Computed values

RPBE run on TbNiGe3 (terbium nickel germanide) [Cmmm], (131) surface (remark: on (131), next to Ni and Tb) finished: RPBE dissociative adsorption energy of CH4 (adjacent fragments) = 1.06 eV
RPBE run on PdAl2 [Fm-3m], (111) surface (remark: on (111), nearest to Al and Pd) finished: RPBE dissociative adsorption energy of CH4 (adjacent fragments) = 0.49 eV
RPBE run on LaPdGa6 [P4/mmm], (102) surface (remark: on (102), nearest to Ga and Pd) finished: RPBE dissociative adsorption energy of CH4 (adjacent fragments) = 0.96 eV
RPBE run on SrZr3N4 (strontium zirconium nitride) [I4/mmm], (100) surface (remark: on (100), C next to Zr, H to N) finished: RPBE dissociative adsorption energy of CH4 (adjacent fragments) = 0.58 eV
RPBE run on PrIrAl4Si2 [P4/mmm], (102) surface (remark: on (102), nearest to Al and Ir) finished: RPBE dissociative adsorption energy of CH4 (adjacent fragments) = 0.15 eV